Computed values

Calculations on a C atom (bonded to H, 2 C and Co; one of 5 alike) of intact adsorbed CoCp(CO)2 on bare Ir(111) (coverage 0.98 per nm²) with PBEsol ΔSCF on r2SCAN+rVV10 geometries (remark: not checked against measurements; partly dissociated, with a bond stretched by over 18%; at best metastable, as a reacted form is lower) yield a core-level C 1s binding-energy shift (relative to C bonded to H, 2 C and Co in gaseous CoCp(CO)2, after adding the adsorbate-free surface's work function) of -1.03 eV. With PBE0-D3(BJ)//ωB97X-D3(BJ), we obtain for the gas-phase dissociative ionization e⁻ + CF3CHFCF3 → CF3CHF + CF3⁺ + 2 e⁻ (parent molecule: 1,1,1,2,3,3,3-heptafluoropropane) a thermochemical threshold energy at 0 K of 12.81 eV. Calculations on Ag_Zn in wurtzite ZnO (space group P6₃mc) (spin-polarized, total moment 1 μB at charge state 0 and 0 μB at charge state -1) with r²SCAN (remark: such barriers missed their lab check, and real ones can be far lower) yield a classical capture barrier from the configuration-coordinate curves (electron capture at charge 0) of 0.01 eV. Calculations on an isolated system of one neutral chlorine atom and one neutral nickel atom (lowest state identified, spin-unrestricted SCF) with scalar-relativistic r2SCAN yield a net number of unpaired spins (0.5 Å apart) of 1, a net number of unpaired spins (0.6 Å apart) of 1, a net number of unpaired spins (0.7 Å apart) of 1, a net number of unpaired spins (0.8 Å apart) of 1, a net number of unpaired spins (0.9 Å apart) of 1 and a net number of unpaired spins (1 Å apart) of 1.